When NiGa2Sb3 in Pm is calculated with r²SCAN+rVV10, the computed band gap is 0.00 eV.
We ran r²SCAN+U on the sodium lithium cobalt oxide Na4Li2Co2O5 in P4_2/mnm and found that its V/N is 13.4 Å3/atom.
We ran DFT-r2SCAN on intermetallic Cu2Ga in R-3m (without spin polarization) and found that its V/N is 13.2 Å3/atom.
We ran DFT-r2SCAN on the calcium titanium selenide Ca2TiSe4 in P1 and found that its formation energy from the elements is -1.84 eV/atom.